{"compound": "complex of one oxygen vacancy and 2 hydrogen atoms near the interface of Al2O3 on the cation-terminated In0.5Ga0.5As(001) surface", "system": "0.1 Å into the In0.5Ga0.5As from interface 1, the upper cation-terminated (001) face of In0.5Ga0.5As against Al2O3", "method": "DFT-r2SCAN", "remark": "one site in one model; shallow levels aren't counted", "lowest-energy charge state with the Fermi level at the In0.5Ga0.5As valence band edge [e]": 2, "stable defect charge state at E_F = E_C of In0.5Ga0.5As [e]": 0.00}